Task: estimate the DD-RSH-CAM result for an Ar interstitial defect in monoclinic zirconium dioxide [No. 14] (remark: the guest may have taken a host atom's site).
Answer: nearest-neighbour Ar–Zr distance, charge state +4 2.50 Å